InScO3 (space group Pnma, No. 62); r2SCAN+D3(BJ); hole mass (harmonic mean over directions): 1.637 m_e
Ba2HfS2Se2 (space group I4/mmm); HSE06 (remark: doubtful); hole mass (harmonic mean over directions): 0.604 m_e